## a-InGaZnO4 obtained at a quenching rate of 270 K ps⁻¹, Zn atom (bonded to 4 O; 3.84 Å from the defect) at interstitial H (charge -1; as H on metal; nearest metals Zn at 1.7 Å, In at 2.0 Å, Zn at 2.1 Å, Ga at 2.7 Å and Ga at 3.4 Å)
r²SCAN results
remark: such values missed their lab check; a learned potential made the glass; usually not the lowest form at this charge
quadrupole coupling C_Q of ⁶⁷Zn: 26.2 MHz
field-gradient asymmetry η: 0.80

## amorphous In-Ga-Zn oxide (In:Ga:Zn = 1:1:2), Zn atom (bonded to 5 O at 1.93 to 2.49 Å), defect-free, quenched sample 5
r2SCAN with semicore states results
remark: such values missed their lab check; a learned potential made the glass
quadrupole coupling C_Q of ⁶⁷Zn: 20.1 MHz

## amorphous In-Zn oxide (In:Zn = 1:1), Zn atom (bonded to 4 O; 3.38 Å from the defect) at an O vacancy (charge +2; the missing O was bonded to 1 In and 3 Zn; nearest metals Zn at 2.0 Å, Zn at 2.2 Å, Zn at 2.5 Å, In at 2.6 Å and Zn at 3.4 Å)
HSE06 on r2SCAN geometries results
remark: such values missed their lab check; a learned potential made the glass
quadrupole coupling C_Q of ⁶⁷Zn: -29.1 MHz

## amorphous In-Ga-Zn oxide (In:Ga:Zn = 5:1:6), Zn atom (bonded to 5 O at 1.98 to 2.25 Å), defect-free, quenched sample 1
HSE06 on r2SCAN geometries results
remark: such values missed their lab check; a learned potential made the glass; the sign means little, as η is near 1
quadrupole coupling C_Q of ⁶⁷Zn: 13.1 MHz

## a-InGaZnO (In:Ga:Zn = 5:1:3), Zn atom (bonded to 4 O; 2.57 Å from the defect) at interstitial H (charge -1; as a hydroxyl; nearest metals Zn at 2.5 Å, Zn at 2.6 Å, Zn at 2.6 Å, In at 2.9 Å and In at 2.9 Å)
HSE06 on r2SCAN geometries results
remark: such values missed their lab check; a learned potential made the glass; metals trap two of the electrons, and in HSE06 such forms are almost never as stable as charge +1; includes a lasting rearrangement of the glass
quadrupole coupling C_Q of ⁶⁷Zn: -19.6 MHz

## a-InGaZnO (In:Ga:Zn = 1:1:4), Zn atom (bonded to 6 O at 2.03 to 2.44 Å), quenched sample no. 3, free of defects
r2SCAN with semicore states results
remark: such values missed their lab check; a learned potential made the glass
quadrupole coupling C_Q of ⁶⁷Zn: 16.6 MHz

## non-crystalline In-Zn oxide of metal composition In:Zn = 1:3, Zn atom (bonded to 4 O; 3.66 Å from the defect) at an O vacancy holding two H (charge +2; as one H on metal and a hydroxyl; the missing O was bonded to 1 In and 3 Zn; nearest metals Zn at 1.9 Å, Zn at 1.9 Å, In at 2.4 Å, Zn at 2.5 Å and Zn at 3.0 Å)
HSE06 on r2SCAN geometries results
remark: such values missed their lab check; a learned potential made the glass
quadrupole coupling C_Q of ⁶⁷Zn: 20.4 MHz

## a-InGaZnO (In:Ga:Zn = 2:2:1), Zn atom (bonded to 4 O at 1.92 to 2.17 Å), quenched sample no. 4, free of defects
HSE06 on r2SCAN geometries results
remark: such values missed their lab check; a learned potential made the glass
quadrupole coupling C_Q of ⁶⁷Zn: 24.6 MHz

## non-crystalline In-Zn oxide of metal composition In:Zn = 1:5, Zn atom (bonded to 4 O; 2.56 Å from the defect) at an O vacancy holding two H (charge +2; as one H on metal and a hydroxyl; the missing O was bonded to 3 In; nearest metals In at 2.1 Å, In at 2.2 Å, In at 2.9 Å, Zn at 3.5 Å and In at 3.6 Å)
LAK on r2SCAN geometries results
remark: such values missed their lab check; a learned potential made the glass
quadrupole coupling C_Q of ⁶⁷Zn: 13.2 MHz

## a-InGaZnO (In:Ga:Zn = 1:3:6), Zn atom (bonded to 4 O at 1.94 to 1.99 Å), quenched sample no. 1, free of defects
r²SCAN results
remark: such values missed their lab check; a learned potential made the glass; the sign means little, as η is near 1
quadrupole coupling C_Q of ⁶⁷Zn: -14.4 MHz
field-gradient asymmetry η: 0.97

## a-InGaZnO (In:Ga:Zn = 2:1:2), Zn atom (bonded to 4 O; 3.73 Å from the defect) at interstitial H (charge +1; as a hydroxyl; nearest metals Zn at 2.4 Å, Zn at 2.5 Å, In at 2.8 Å, Ga at 3.0 Å and In at 3.1 Å)
LAK on r2SCAN geometries results
remark: such values missed their lab check; a learned potential made the glass
quadrupole coupling C_Q of ⁶⁷Zn: -22.5 MHz

## a-InGaZnO (In:Ga:Zn = 1:3:2), Zn atom (bonded to 4 O; 3.60 Å from the defect) (the lower in coupling of 2 such) at an O vacancy (charge +2; the missing O was bonded to 2 In and 1 Zn; nearest metals In at 2.2 Å, In at 2.5 Å, Zn at 2.7 Å, Ga at 3.4 Å and Ga at 3.5 Å)
HSE06 on r2SCAN geometries results
remark: such values missed their lab check; a learned potential made the glass; includes a lasting rearrangement of the glass
quadrupole coupling C_Q of ⁶⁷Zn: 21.2 MHz

## non-crystalline Ga-Zn oxide of metal composition Ga:Zn = 1:5, Zn atom (bonded to 5 O at 1.92 to 2.30 Å), quenched sample no. 1, free of defects
r2SCAN with semicore states results
remark: such values missed their lab check; a learned potential made the glass
quadrupole coupling C_Q of ⁶⁷Zn: -18.5 MHz

## non-crystalline Ga-Zn oxide of metal composition Ga:Zn = 2:1, Zn atom (bonded to 4 O at 1.94 to 2.03 Å), quenched sample no. 2, free of defects
r²SCAN results
remark: such values missed their lab check; a learned potential made the glass
quadrupole coupling C_Q of ⁶⁷Zn: 28.4 MHz
field-gradient asymmetry η: 0.10

## a-InGaZnO (In:Ga:Zn = 3:1:2), Zn atom (bonded to 4 O at 1.93 to 2.12 Å), quenched sample no. 2, free of defects
LAK on r2SCAN geometries results
remark: such values missed their lab check; a learned potential made the glass; the sign means little, as η is near 1
quadrupole coupling C_Q of ⁶⁷Zn: 20.2 MHz